First-principles data

Formula	Symmetry	Case	Theory	Remark	Substitutional energy [eV]
GaPt₇Ca₂P₃	#22	antimony-on-phosphorus substitution (4-fold site), 1 in 12	MACE-MPA-0 (machine-learned potential)	-	1.39
In₂BaO₄	#141	fluorine-on-oxygen substitution, 1 in 16	SevenNet-0+D3(BJ) (machine-learned potential)	-	-1.31
SnZn₂SiN₄	#31	gallium-on-silicon substitution, 1 in 4	SevenNet-0 (machine-learned potential)	-	2.97
GaAu₂Te₃	#9	iodine-on-tellurium substitution (site 3 of 3), 1 in 18	r²SCAN+SOC	doubtful: it includes the strain energy of another functional's geometry	-0.11
CaAg2GaS4	I-42m	O substituting for S, 1 in 16	DFT-HSE06	-	-0.94
Al₅InAs₃Sb₃	#156	lead-on-indium substitution, 1 in 4	optB88-vdW	doubtful: it includes the strain energy of another functional's geometry	1.24
Rh₇Ti	#225	zirconium-on-titanium substitution, 1 in 4	r²SCAN-L	doubtful: it includes the strain energy of another functional's geometry	-0.16
B1 MgO	-	silver-on-magnesium substitution, 1 in 16	DFT-r2SCAN	-	7.22